Calculated properties

Formula; Symmetry; Case; Functional; Surface energy per unit area [J m⁻²]
PtSeTe; C2/m; (010) surface, 4.0 Å film; PET-OMat-S (machine-learned potential); 0.43